Calculated properties

Within r2SCAN, with independent particles, rhombohedral Bi3Te4 (R-3m) (gap: HSE06, wavelength: 215, period: 100, width: 30, height: 150) is found to have a thin-film refractive index (n) at λ = 215 nm of 0.89 and a k_film(215 nm) of 1.16.